compound, symmetry, case, method, result
VSiC2, R3m, -, r2SCAN meta-GGA, "product of resistivity and electron mean free path in the ab plane 17.02 10⁻¹⁶ Ω m²; bulk resistivity × MFP, c direction 11.97 10⁻¹⁶ Ω m²"
LaYGa₂Zn₂, "P-3m1, #164", -, DFT (PBEsol), "product of resistivity and electron mean free path in the ab plane 15.52 10⁻¹⁶ Ω m²; bulk resistivity × MFP, c direction 35.47 10⁻¹⁶ Ω m²; Voigt-Reuss-Hill Poisson ratio ν_VRH 0.214; longitudinal wave speed cL in a polycrystal 4.726 km s⁻¹; S-wave velocity of the polycrystalline material 2.852 km s⁻¹; ΘD (elastic) 340.8 K"
Sc₃Sb₂Te, "P-3m1, #164", -, DFT (PBEsol), "product of resistivity and electron mean free path in the ab plane 20.81 10⁻¹⁶ Ω m²; bulk resistivity × MFP, c direction 25.76 10⁻¹⁶ Ω m²; Voigt-Reuss-Hill Poisson ratio ν_VRH 0.260; longitudinal wave speed cL in a polycrystal 4.651 km s⁻¹; S-wave velocity of the polycrystalline material 2.650 km s⁻¹; ΘD (elastic) 301.9 K"
Zr₂VC₃, "P-3m1, #164", -, DFT (PBEsol), "product of resistivity and electron mean free path in the ab plane 15.84 10⁻¹⁶ Ω m²; bulk resistivity × MFP, c direction 10.85 10⁻¹⁶ Ω m²; Voigt-Reuss-Hill Poisson ratio ν_VRH 0.218; longitudinal wave speed cL in a polycrystal 8.687 km s⁻¹; S-wave velocity of the polycrystalline material 5.217 km s⁻¹; ΘD (elastic) 764.8 K"
TaRh, "P4/mmm, #123", -, r2SCAN meta-GGA, "product of resistivity and electron mean free path in the ab plane 6.347 10⁻¹⁶ Ω m²; bulk resistivity × MFP, c direction 6.222 10⁻¹⁶ Ω m²"
MgLaPtAu, "R3m, #160", -, r2SCAN meta-GGA, "product of resistivity and electron mean free path in the ab plane 14.52 10⁻¹⁶ Ω m²; bulk resistivity × MFP, c direction 28.93 10⁻¹⁶ Ω m²"
InGeTe₂, "R-3m, #166", "+3% (0001) biaxial strain, out-of-plane dimension fixed", DFT (PBEsol), "product of resistivity and electron mean free path in the ab plane 15.95 10⁻¹⁶ Ω m²; bulk resistivity × MFP, c direction 13.28 10⁻¹⁶ Ω m²; E_strain 16.41 meV/atom; average in-plane normal stress (+ tensile, − compressive) 2.966 GPa"
HfTi2, P-6m2, -, AM05, "product of resistivity and electron mean free path in the ab plane 11.41 10⁻¹⁶ Ω m²; bulk resistivity × MFP, c direction 11.74 10⁻¹⁶ Ω m²"
VRuGe, "P-6m2, #187", lattice fixed to that of NbRuGe, r2SCAN meta-GGA, "product of resistivity and electron mean free path in the ab plane 14.56 10⁻¹⁶ Ω m²; bulk resistivity × MFP, c direction 6.233 10⁻¹⁶ Ω m²"
RhAl, "P4/mmm, #123", -, DFT-LDA, "product of resistivity and electron mean free path in the ab plane 16.75 10⁻¹⁶ Ω m²; bulk resistivity × MFP, c direction 16.15 10⁻¹⁶ Ω m²"
YScZr, P3m1, -, BEEF-vdW, "product of resistivity and electron mean free path in the ab plane 12.15 10⁻¹⁶ Ω m²; bulk resistivity × MFP, c direction 27.06 10⁻¹⁶ Ω m²"
Hf₄NiSi, "I422, #97", -, DFT (PBEsol), "product of resistivity and electron mean free path in the ab plane 14.94 10⁻¹⁶ Ω m²; bulk resistivity × MFP, c direction 13.95 10⁻¹⁶ Ω m²; Voigt-Reuss-Hill Poisson ratio ν_VRH 0.380; longitudinal wave speed cL in a polycrystal 3.886 km s⁻¹; S-wave velocity of the polycrystalline material 1.709 km s⁻¹; ΘD (elastic) 220.0 K"
TiNbNi, "I4mm, #107", -, AM05, "product of resistivity and electron mean free path in the ab plane 9.728 10⁻¹⁶ Ω m²; bulk resistivity × MFP, c direction 9.764 10⁻¹⁶ Ω m²"
bcc Ta, -, "ε_[111] = +1.2%, uniaxial", r2SCAN meta-GGA, "product of resistivity and electron mean free path in the ab plane 4.364 10⁻¹⁶ Ω m²; bulk resistivity × MFP, c direction 4.340 10⁻¹⁶ Ω m²; E_strain 1.277 meV/atom; σ (uniaxial, tension positive) 2.203 GPa"
MgMoRh₂, "P4/mmm, #123", -, DFT (PBEsol), "product of resistivity and electron mean free path in the ab plane 7.634 10⁻¹⁶ Ω m²; bulk resistivity × MFP, c direction 6.825 10⁻¹⁶ Ω m²; Voigt-Reuss-Hill Poisson ratio ν_VRH 0.266; longitudinal wave speed cL in a polycrystal 5.770 km s⁻¹; S-wave velocity of the polycrystalline material 3.257 km s⁻¹; ΘD (elastic) 442.2 K"
AlY₂Sc, "P4/mmm, #123", -, r2SCAN meta-GGA, "product of resistivity and electron mean free path in the ab plane 17.21 10⁻¹⁶ Ω m²; bulk resistivity × MFP, c direction 15.67 10⁻¹⁶ Ω m²"
Ca₂Cu, "I4/mmm, #139", -, DFT (PBEsol), "product of resistivity and electron mean free path in the ab plane 12.62 10⁻¹⁶ Ω m²; bulk resistivity × MFP, c direction 13.13 10⁻¹⁶ Ω m²; Voigt-Reuss-Hill Poisson ratio ν_VRH 0.272; longitudinal wave speed cL in a polycrystal 4.095 km s⁻¹; S-wave velocity of the polycrystalline material 2.292 km s⁻¹; ΘD (elastic) 252.5 K"
YRh, "P6₃/mmc, #194", -, optPBE-vdW, "product of resistivity and electron mean free path in the ab plane 19.67 10⁻¹⁶ Ω m²; bulk resistivity × MFP, c direction 18.67 10⁻¹⁶ Ω m²"
Zr₂AlC, "R-3m, #166", lattice fixed to that of Zr₂GaC, DFT (PBEsol), "product of resistivity and electron mean free path in the ab plane 13.25 10⁻¹⁶ Ω m²; bulk resistivity × MFP, c direction 44.52 10⁻¹⁶ Ω m²"
Zr₂CO, "R-3m, #166", "ε_[0001] = +0.5%, uniaxial", r2SCAN meta-GGA, "product of resistivity and electron mean free path in the ab plane 9.540 10⁻¹⁶ Ω m²; bulk resistivity × MFP, c direction 29.35 10⁻¹⁶ Ω m²; E_strain 0.255 meV/atom; σ (uniaxial, tension positive) 1.298 GPa"
InGaTe2, P4/mmm, -, r2SCAN meta-GGA, "product of resistivity and electron mean free path in the ab plane 12.14 10⁻¹⁶ Ω m²; bulk resistivity × MFP, c direction 20.02 10⁻¹⁶ Ω m²"
ZnAu₂Al, "P4/mmm, #123", lattice fixed to that of MgAu₂Al, DFT (PBEsol), "product of resistivity and electron mean free path in the ab plane 9.965 10⁻¹⁶ Ω m²; bulk resistivity × MFP, c direction 9.228 10⁻¹⁶ Ω m²"
Ca2AgCd, P4/mmm, on the lattice of Ca2AgIn, DFT (PBEsol), "product of resistivity and electron mean free path in the ab plane 10.04 10⁻¹⁶ Ω m²; bulk resistivity × MFP, c direction 10.12 10⁻¹⁶ Ω m²"
AuRh₃, "P-6m2, #187", lattice fixed to that of IrRh₃, DFT (PBEsol), "product of resistivity and electron mean free path in the ab plane 4.811 10⁻¹⁶ Ω m²; bulk resistivity × MFP, c direction 5.006 10⁻¹⁶ Ω m²"
MgIrZn, "I4mm, #107", -, DFT-LDA, "product of resistivity and electron mean free path in the ab plane 16.01 10⁻¹⁶ Ω m²; bulk resistivity × MFP, c direction 11.84 10⁻¹⁶ Ω m²"
TaPd₂P₂, "P-3m1, #164", -, DFT (PBEsol), "product of resistivity and electron mean free path in the ab plane 11.97 10⁻¹⁶ Ω m²; bulk resistivity × MFP, c direction 10.12 10⁻¹⁶ Ω m²; Voigt-Reuss-Hill Poisson ratio ν_VRH 0.373; longitudinal wave speed cL in a polycrystal 5.093 km s⁻¹; S-wave velocity of the polycrystalline material 2.288 km s⁻¹; ΘD (elastic) 309.0 K"
Rh₂PtIn, "I4/mmm, #139", -, DFT (PBEsol), "product of resistivity and electron mean free path in the ab plane 8.514 10⁻¹⁶ Ω m²; bulk resistivity × MFP, c direction 13.00 10⁻¹⁶ Ω m²; Voigt-Reuss-Hill Poisson ratio ν_VRH 0.336; longitudinal wave speed cL in a polycrystal 4.867 km s⁻¹; S-wave velocity of the polycrystalline material 2.417 km s⁻¹; ΘD (elastic) 325.8 K"
L11 PtCu, "R-3m, #166", -, AM05, "product of resistivity and electron mean free path in the ab plane 6.708 10⁻¹⁶ Ω m²; bulk resistivity × MFP, c direction 14.76 10⁻¹⁶ Ω m²"
Ti₃In, "P4/mmm, #123", -, r2SCAN meta-GGA, "product of resistivity and electron mean free path in the ab plane 8.269 10⁻¹⁶ Ω m²; bulk resistivity × MFP, c direction 23.88 10⁻¹⁶ Ω m²"
WO₂, "Fm-3m, #225", "(001) biaxial strain, ε = +1%", DFT (PBEsol), "product of resistivity and electron mean free path in the ab plane 6.447 10⁻¹⁶ Ω m²; bulk resistivity × MFP, c direction 5.252 10⁻¹⁶ Ω m²; E_strain 0.899 meV/atom; average in-plane normal stress (+ tensile, − compressive) 2.119 GPa"
MgSc₄Zr, "P4/mmm, #123", -, DFT (PBEsol), "product of resistivity and electron mean free path in the ab plane 12.42 10⁻¹⁶ Ω m²; bulk resistivity × MFP, c direction 28.60 10⁻¹⁶ Ω m²; Voigt-Reuss-Hill Poisson ratio ν_VRH 0.278; longitudinal wave speed cL in a polycrystal 5.311 km s⁻¹; S-wave velocity of the polycrystalline material 2.943 km s⁻¹; ΘD (elastic) 343.1 K"
ScNi₂P₂, "P-3m1, #164", -, DFT (PBEsol), "product of resistivity and electron mean free path in the ab plane 11.13 10⁻¹⁶ Ω m²; bulk resistivity × MFP, c direction 11.12 10⁻¹⁶ Ω m²; Voigt-Reuss-Hill Poisson ratio ν_VRH 0.322; longitudinal wave speed cL in a polycrystal 6.448 km s⁻¹; S-wave velocity of the polycrystalline material 3.302 km s⁻¹; ΘD (elastic) 456.7 K"